Computed values

Experimentally, NbC (Fm-3m) has a mean surface energy of 2.35 J/m².
Task: estimate the rev-vdW-DF2 result for the (110) surface of NbC (space group F-43m) (8.6 Å film) (remark: doubtful: it includes the strain energy of another functional's geometry).
Answer: surface energy 2.22 J/m²

Q: What does DFT (PBEsol) give for the (001) surface of ordered Hf₀.₅Zr₀.₅O₂ (space group P2₁/m, no. 11) (21.4 Å film) (remark: doubtful: the cells may differ in a second way, such as a distortion that only some of them made, so their differences needn't come from the stated change)?
A: The surface energy is 1.35 J/m².